DFT results

rev-vdW-DF2 predicts that Ta(NH)Cl$_{2}$_ad on N-term. ε-TaN(10$\bar{1}$1) (remark: some starts fell apart, so it may be short-lived) has a shortest Ta-N distance (adsorbate Ta, surface N) of 2.11 Å, a d$_{min}$(Ta_ads-Ta_surf) of 2.75 Å, a shortest Cl-Ta distance (adsorbate Cl, surface Ta) of 2.56 Å, a shortest N-Ta distance (adsorbate N, surface Ta) of 2.18 Å, a length of the longest Ta-Cl bond within the adsorbed species of 2.44 Å and a Ta–N bond length in the adsorbate of 2.03 Å.